Computed values

Co1 Fe3 Ni12 (P4/mmm)
functional: EAM (force field)
remark: without LO-TO splitting
maximum zone-center phonon frequency (no LO-TO splitting): 314 1/cm